{"formula": "perovskite cell of 8 SrZrO₃ units with co-substitution of 1 Sr by La and 1 O by N", "case": "lowest arrangement found, stress-free, space group Pm, pseudocubic axes a ≤ b ≤ c", "xc": "PBEsol on r2SCAN+rVV10 geometries", "remark": "not checked against measurements", "average Born effective charge of Zr along the a axis [e]": 5.90, "mean Born charge of zirconium in the b direction [e]": 5.79, "mean zirconium Born dynamical charge along c [e]": 6.07, "average Born effective charge of O along the a axis [e]": -2.89, "mean Born charge of oxygen in the b direction [e]": -2.84, "mean oxygen Born dynamical charge along c [e]": -2.78}